DFT results

Calculations on a surface O atom (bonded to H and 2 La, and to Si of the adsorbate; donating an H bond to Cl; 0.3 Å above the adsorbate-free surface's top heavy atom; one of 2 alike) beside reacted SiH2Cl2 (split into SiH2 (on O) and 2 × Cl (on La)) on hexagonal La2O3(0001) hydroxylated to 10.0 OH groups/nm² (adsorbed at a surface density of 0.83 × 10¹⁴ per cm²) with r2SCAN on r2SCAN+rVV10 geometries (remark: one of several forms of this termination; the surface is metastable, as it has a lower form; other products may be lower) yield a Bader charge on O in the ground state of -1.52 e. Calculations on a calcium dopant on a zirconium site next to a niobium dopant on a zirconium site in monoclinic zirconium(IV) oxide (net charge -1 e) with DFT (r2SCAN) yield a Bader charge on a single O atom at 3.0 Å from the defect centre, the higher of 2 distinct values there of -1.27 e, a Bader atomic charge at a single Zr site (distance to defect centre: 3.1 Å) of 2.64 e, a Bader atomic charge at a single O site (distance to defect centre: 3.4 Å) of -1.36 e, an avg. Bader charge (2 O sites, 3.8 Å from defect center) of -1.35 e, a Bader atomic charge at a single O site (distance to defect centre: 4.0 Å) of -1.33 e and a Bader atomic charge at a single Zr site (distance to defect centre: 4.2 Å) of 2.64 e. With DFT (r2SCAN), we obtain for hafnium(IV) oxide [Pca2_1, No. 29] (polar orthorhombic structure, axes b < c < a) a Bader charge of O on the site beside 3 Hf of -1.33 e, a Bader charge of Hf on the site beside 7 O of 2.67 e and a net Bader charge of O on the site with 4 Hf and 3 O nearest neighbors of -1.34 e. Calculations on a surface O atom (bonded to Al, and to W of the adsorbate; 1.4 Å above the adsorbate-free surface's top heavy atom) beside reacted WOCl4 (split into Cl2OW (on Al and O) and 2 × Cl (on Al)) on pristine (0001) facet of α-phase Al2O3 (adsorbed at a surface density of 0.73 × 10¹⁴ per cm²) with r2SCAN on r2SCAN+rVV10 geometries (remark: other products may be lower; less sure, as electrons probably drifted into a level that the hole pulls down) yield an O Bader charge (core-hole state, incl. hole charge) of -0.70 e. Calculations on a nitrogen dopant on an oxygen site next to an yttrium dopant on a hafnium site in ordered Hf0.5Zr0.5O2 [Pc, No. 7] (ferroelectric orthorhombic phase with alternating (001) planes of Hf and Zr, q = +2, at the O site neighboring 2 Zr at 2.04–2.16 Å and 1 Hf at 2.13 Å) with DFT (r2SCAN) yield a Bader atomic charge at a single O site (distance to defect centre: 2.7 Å) of -1.35 e, a Bader atomic charge at a single O site (distance to defect centre: 2.8 Å) of -0.90 e, a Bader atomic charge at a single O site (distance to defect centre: 2.9 Å) of -1.33 e, a Bader atomic charge at a single O site (distance to defect centre: 3.0 Å) of -1.34 e, a Bader atomic charge at a single O site (distance to defect centre: 3.2 Å) of -1.34 e and a Bader atomic charge at a single O site (distance to defect centre: 3.3 Å) of -1.32 e. Calculations on an O atom (in a molecule with no bond to the surface; bonded to H and C; donating an H bond to O) of intact adsorbed CF3COOH on Si(100)-2×1 surface saturated with H–Si–Si–OH dimers, all oriented the same way within a row (adsorbed at a surface density of 0.85 × 10¹⁴ per cm²) with r2SCAN on r2SCAN+rVV10 geometries (remark: the surface is metastable, as it has a lower form; at best metastable, as a reacted form is lower; less sure, as electrons probably drifted into a level that the hole pulls down) yield an O Bader charge (core-hole state, incl. hole charge) of -0.72 e and a screening electrons gained by the adsorbate with the core hole (Bader count, which overstates charge transfer) of 0.18. With r2SCAN on r2SCAN+rVV10 geometries, we obtain for a surface O atom (bonded to Si, and to Ga of the adsorbate; 0.3 Å below the adsorbate-free surface's top heavy atom) beside the adsorbed product of the step O-GaEt2* + O3 → O-GaEt(OOOEt)* (earlier: GaEt3 binds at O-H and loses Et as C2H6) on low-cristobalite SiO2 (101) facet terminated by single silanols at 4.9/nm² (adsorbed at a surface density of 0.61 × 10¹⁴ per cm²) (remark: the product may have lower forms) a Bader charge on O in the ground state of -1.49 e and an O Bader charge (core-hole state, incl. hole charge) of -0.83 e. With r2SCAN on r2SCAN+rVV10 geometries, we obtain for a surface O atom (bonded to 3 In, and to In of the adsorbate; 0.4 Å below the adsorbate-free surface's top heavy atom) beside the adsorbed product of the step O-InMe2* + H2O2 → O-InMe(OMe)* + H2O (earlier: InMe3 binds at O-H and loses Me as CH4) on hydroxylated bixbyite In2O3(111) surface with 3.4 bridging OH groups per nm² (adsorbed at a surface density of 0.56 × 10¹⁴ per cm²) (remark: the product may have lower forms) a Bader charge on O in the ground state of -1.28 e and an O Bader charge (core-hole state, incl. hole charge) of -0.81 e. With DFT (r2SCAN), we obtain for a titanium dopant on a hafnium site next to a hydrogen interstitial in zircon-type hafnium(IV) silicate (net charge +1 e) a Bader atomic charge at a single O site (distance to defect centre: 3.5 Å) of -1.48 e, a Bader atomic charge at a single Si site (distance to defect centre: 3.7 Å) of 3.19 e and a Bader atomic charge at a single O site (distance to defect centre: 3.7 Å) of -1.49 e. Calculations on an O atom (bonded to H and O; donating an H bond to N) of intact adsorbed H2O2 on bare β-Si3N4(0001) (coverage 0.67 per nm²) with r2SCAN on r2SCAN+rVV10 geometries (remark: the surface is metastable, as it has a lower form; at best metastable, as a reacted form is lower; less sure, as electrons probably drifted into a level that the hole pulls down) yield an O Bader charge (core-hole state, incl. hole charge) of -0.39 e and a screening electrons gained by the adsorbate with the core hole (Bader count, which overstates charge transfer) of 0.68. Calculations on Al on Si's site next to interstitial H in ZrSiO4 [I41/amd] (charge 0, atom: O with 1 Al at 1.71 Å and 2 Zr at 2.04 to 2.21 Å, 1.7 Å from the defect) with DFT (r2SCAN) yield a ground-state Bader charge of O of -1.43 e and a defect-induced change in the Bader charge on oxygen of 0.05 e.